half-Heusler ZrRhBi, (1 0 0) surface, top layer half a layer of Rh, then ZrBi
functional: DFT-r2SCAN
calculated gap at face: 0.17 eV

Co2MnTe6 (space group C2/m)
functional: r2SCAN+rVV10
exfoliation energy: 26.7 meV/Å²
exfoliation energy: 107 meV/atom
exfoliation energy from a better stacking: 28.8 meV/Å²
layer states at Fermi level: 0.30 per eV per atom
layer work function: 5.10 eV

stannite Cu2ZnSiS4 (space group I-42m), Al on Zn's site
functional: r2SCAN with HSE06 band edges
zero phonon line (hole capture at charge 0): 2.29 eV
relaxation energy (hole capture at charge 0): 0.25 eV
mean phonon energy (hole capture at charge 0): 41 meV
lower bound on the Huang Rhys factor (hole capture at charge 0): 6.1
classical barrier to nonradiative capture (hole capture at charge 0): 4.14 eV
emission peak if radiative (hole capture at charge 0): 2.04 eV

Sr2ZnAsN (space group P21/m), (100) surface, ending in SrN over Sr, from the bulk band edges
functional: DFT-HSE06
electron affinity: 1.00 eV

TiSn9O20 (space group C2/m), Al-for-Ti substitution
functional: r2SCAN with HSE06 band edges
remark: further charges may be stable
transition level above valence band (0/-1): 0.92 eV
transition level below conduction band (0/-1): 2.35 eV

YSnF7 (space group P21/c), (1 0 -1) surface, top layer YF2, then 3 F, from the bulk band edges
functional: DFT-r2SCAN
electron affinity: 3.44 eV

alumotantite (aluminum tantalate), O self-interstitial
functional: r2SCAN with HSE06 band edges
emission width at 300 K (hole capture at charge -2): 0.71 eV

LaRh3B (space group Pm-3m), (100) surface, ending in LaRh over Rh2B and, on the other side, ending in Rh2B over LaRh
functional: DFT-r2SCAN
mean surface energy: 1.92 J/m²
mean tensile surface stress averaged over directions: 2.1 N/m

Ca2Sb2S5 (space group P21/c), F on S's site, site 4e at 0.5 0.01 0.65, in the growth that favours it most
functional: r2SCAN+rVV10 with HSE06 band edges
formation energy with Fermi level in mid gap: 1.47 eV

Bi2S0.312Se2.688 (space group Pnma), random alloy
functional: DFT-HSE06
calculated band gap with spin-orbit coupling: 1.16 eV
calculated least direct gap: 1.73 eV
calculated gap bowing: 0.33 eV

Zr5Ge3 (space group P63/mcm), (10-10) surface, ending in Ge over Zr
functional: DFT-r2SCAN
surface energy: 1.82 J/m2

BiIn2GaS6 (space group P21/m), vanadium-for-Ga substitution, defect formation energy minimized over growth conditions
functional: r2SCAN+rVV10 with HSE06 band edges
formation energy with Fermi level in mid gap: 1.01 eV

K2GeSe3 (space group P-1), Se on Ge's site
functional: r2SCAN+rVV10 with HSE06 band edges
transition level above valence band (-1/-2): 2.08 eV
transition level below conduction band (-1/-2): 0.58 eV

zincblende Ge0.5Si0.5, Ca-for-Ge substitution
functional: r2SCAN with HSE06 band edges
remark: further charges may be stable
transition level above valence band (0/-1): 0.49 eV
transition level below conduction band (0/-1): 0.61 eV
transition level above valence band (-1/-2): 0.73 eV
transition level below conduction band (-1/-2): 0.37 eV

Cu2CdSnSe2S2 (space group C2), Se vacancy, in the growth that favours it most
functional: r2SCAN with HSE06 band edges
remark: further charges may be stable
formation energy with Fermi level at valence band top (charge 0): 1.07 eV

silver carbonate (Ag2CO3) (space group P21/m), neutral C vacancy, C-rich regime
functional: DFT-r2SCAN
formation energy: 6.45 eV

Ca5Pt3 (space group I4/mcm), (100) surface, ending in Ca over Pt
functional: DFT-r2SCAN
work function: 3.07 eV

Mo0.629W0.371Se2 (space group R3m), random alloy
functional: r2SCAN+rVV10
formation energy: -0.70 eV/atom

ordered Mg0.5Zn0.5Te (space group R3m), (11-20) surface, top layer MgZnTe2, then MgZnTe2
functional: r2SCAN+rVV10
tensile surface stress averaged over directions: 0.4 N/m

ordered In1.5Ga0.5O3 (space group R-3), (21-34) surface, top layer InO, then InO2
functional: DFT-r2SCAN
filled surface states above valence top: 0.87 eV
empty surface states below conduction bottom: 0.17 eV
tensile surface stress averaged over directions: 1.1 N/m

hexagonal FeGe (space group P6/mmm), neutral Ge vacancy, site 1a at 0 0 0, Ge-rich
functional: DFT-r2SCAN
unrelaxed formation energy: 1.61 eV
change of net moment: 0.6 μB

rubidium nickel tribromide (RbNiBr3) (space group P63/mmc), (10-10) surface, top layer RbBr, then 2 Br, from the bulk band edges
functional: DFT-HSE06
ionization potential: 6.33 eV

SrCaSn (space group Pnma), Sr antisite on the Ca site, defect formation energy minimized over growth conditions
functional: r2SCAN with HSE06 band edges
formation energy with Fermi level in mid gap: 0.06 eV

iridium diphosphide (IrP2) (space group P21/c), N-for-P substitution, 4e position (0.17, 0.12, 0.81), grown under conditions most conducive to this defect
functional: r2SCAN with HSE06 band edges
formation energy with Fermi level in mid gap: 2.48 eV